rhenium cluster containing 6 atoms, supported on copper(111) (lowest-energy structure found, unreacted with the surface) was studied in DFT (PBEsol) (remark: the same calculation in r2SCAN+rVV10 missed its lab check; a larger cell may hold a lower, longer shape), where its binding energy per atom against isolated adatoms (positive if bound) equals 3.05 eV, its energy to detach one atom as an isolated adatom equals 3.63 eV, its energy per atom relative to the bulk metal equals 2.41 eV, its binding energy per atom against free atoms (positive if bound) equals 6.38 eV, its energy to split into adsorbed clusters of 4 and 2 atoms equals 3.38 eV and its energy to split into adsorbed clusters of 3 and 3 atoms equals 4.19 eV.

gaseous HfCl4(NH3) (name: amminetetrachlorohafnium) was studied in binary-encounter-Bethe (BEB) theory on G0W0 levels//ωB97X-D3(BJ) (remark: not checked against measurements), where its total electron-impact ionization cross section at 12 eV equals 0.214 Å², its total electron-impact ionization cross section at 15 eV equals 3.12 Å², its total electron-impact ionization cross section at 20 eV equals 8.26 Å², its total electron-impact ionization cross section at 30 eV equals 15.0 Å², its total electron-impact ionization cross section at 50 eV equals 20.1 Å² and its total electron-impact ionization cross section at 70 eV equals 20.9 Å².

An O atom (bonded to 1 In and 3 Ga at 1.98 to 2.28 Å) in a-InGaO (In:Ga = 1:5) (melt-quench model no. 7, without defects) was studied in r2SCAN with semicore states (remark: such values missed their lab check; a learned potential made the glass), where its quadrupole coupling C_Q of ¹⁷O equals -2.39 MHz.

Within r2SCAN meta-GGA, Co substituting for Si at the (131) twin boundary in C54 TiSi2 (most stable site, one solute atom per 0.73 nm², with a the shortest axis and c the longest) is found to have a shortest Co-Si distance from the solute of 2.32 Å, a shortest Co-Ti distance from the solute of 2.45 Å, a Bader charge of the Co solute of -0.70 e, a Hirshfeld magnetic moment of the Co solute of 0.00 μB and a Voronoi volume of the Co solute of 12.7 Å³.

Within B3LYP-D4/C-PCM, scission of the Hf–O linkage in Hf(OH)3–OZr(OH)3 (cluster representing doped or mixed HfO2) by the OH⁻ anion in water (3 extra explicit H2O, [etchant] = 1 M, hydrolysis pathway) (remark: this method missed its lab check; the metal has fewer neighbors than in many solids, so may react far more easily than its film; the metal may hold too few waters; ωB97M-V's barriers on metals are below measured ones; forms with a further bridge, which can be much lower, were left out) is found to have a Gibbs energy rise at 25 °C (between the two points that set ωB97M-V's barrier) of 51.8 kJ/mol.

A Ga atom (bonded to 4 O at 1.80 to 1.90 Å) (the lower in coupling of 2 such) in Ga2O3 in the amorphous phase (melt-quench model no. 8, without defects) was studied in LAK on r2SCAN geometries (remark: such values missed their lab check; a learned potential made the glass; the sign means little, as η is near 1), where its quadrupole coupling C_Q of ⁷¹Ga equals 18.5 MHz.

Within HSE06 hybrid DFT, the complex formed by a substitutional tantalum impurity at the zirconium site and a substitutional gallium impurity at the zirconium site in monoclinic zirconium oxide (lowest-energy configuration for each charge state) (remark: not checked against measurements) is found to have a relaxation volume (charge -1, Fermi level at the valence band top) of -4.7 Å³ and a relaxation volume (charge -1, Fermi level at the conduction band bottom) of -4.1 Å³.

One impact of a neutral 25 eV Ne atom on free monolayer of h-BN (incident along the normal, aimed at a point 0.1 Å from the highest B atom, on a line that passes 0.10 Å from B at the top and 1.38 Å from N at the top, slab at 0 K, at the moment of the greatest force on the projectile) was studied in RPBE on r2SCAN geometries (remark: not checked against measurements; one trajectory, not a mean), where its potential energy (relative to the slab at rest and the projectile far away) equals 15.87 eV.

The complex formed by interstitial chromium and a substitutional gold impurity in elemental silicon (N↑ − N↓ equivalent to 2 μB at q = +1 and 3 μB at q = 0) was studied in HSE06 hybrid DFT (remark: may be a broken-symmetry spin state; from an extrapolated curve; such barriers missed their lab check, and real ones can be far lower), where its classical capture barrier from the configuration-coordinate curves (electron capture at charge +1) equals 1.90 eV.

Within CCSD(T)//ωB97X-D3(BJ), the gas-phase dissociative electron attachment e⁻ + TaCl2Br3 → TaClBr3 + Cl⁻ (remark: not checked against measurements) is found to have a thermochemical threshold energy at 0 K of -0.01 eV.

Within HSE06 hybrid DFT, a substitutional technetium impurity at the aluminum site in aluminium nitride (M_tot = 0 μ_B at q = 0, M_tot = 1 μ_B at q = -1, metastable state at q = -1) (remark: such barriers missed their lab check, and real ones can be far lower) is found to have a Marcus capture barrier (electron capture at charge 0) of 0.09 eV.

A substitutional titanium impurity at the gallium site in gallium(III) phosphide (N↑ − N↓ equivalent to 0 μB at q = +1 and 1 μB at q = 0) was studied in r2SCAN + one-dimensional multiphonon theory with HSE06 coupling (remark: other routes probably dominate; depends on where the coupling is taken; such values missed their lab check badly, and real capture can be far faster), where its direct multiphonon capture cross-section at 300 K (hole capture at charge 0) equals 6.8e-23 cm².

A substitutional antimony impurity at the indium site in tetragonal ordered In0.5Al0.5P (P-4m2) was studied in DD-RSH-CAM, where its highest stable charge equals 2 e.

Within transition-state theory on ωB97M-V//r2SCAN+rVV10 with a CCSD(T) cluster correction, the reaction O-H* + O-ZrCl3* → (O)2ZrCl2* + HCl (later ligand exchange; following O-H* + ZrCl4 → O-ZrCl3* + HCl; the grafted Zr is bonded to one O and one OH of the surface) on α-cristobalite SiO2(101) with single silanols (one OH per surface Si) at 4.9 per nm² (1.63 nm² simulation cell) (remark: r2SCAN+rVV10 missed its lab check on barriers) is found to have a log10 of the rate constant of crossing the barrier in s⁻¹ (100 °C) of 4.6, a log10 of the rate constant of crossing the barrier in s⁻¹ (200 °C) of 6.4, a log10 of the rate constant of crossing the barrier in s⁻¹ (300 °C) of 7.5 and a log10 of the rate constant of crossing the barrier in s⁻¹ (400 °C) of 8.3.

The complex formed by a substitutional manganese impurity at the gallium site and a substitutional boron impurity at the gallium site in gallium(III) nitride (charge 0, C1 symmetry, local vibrational mode: the 4th highest of 9, mostly of atoms other than the defect's B, in a phonon gap) was studied in r2SCAN meta-GGA, where its share of the mode's kinetic energy (on a nearby N, the highest in share of 3 such) equals 0.17, its share of the mode's kinetic energy (on an N 1.66 Å from the defect's B) equals 0.15, its share of the mode's kinetic energy (on an N 1.62 Å from the defect's B) equals 0.14, its share of the mode's kinetic energy (on a nearby N, the 2nd highest in share of 3 such) equals 0.12, its share of the mode's kinetic energy (on a nearby N, the 3rd highest in share of 3 such) equals 0.12 and its share of the mode's kinetic energy (on an N 1.68 Å from the defect's B) equals 0.04.

gaseous CH2=CF (name: 1-fluorovinyl radical) was studied in binary-encounter-Bethe (BEB) theory on Hartree-Fock orbitals with an ωB97M-V threshold (remark: not checked against measurements; its ionization threshold is unsure), where its total electron-impact ionization cross section at 12 eV equals 0.163 Å² and its total electron-impact ionization cross section at 15 eV equals 0.592 Å².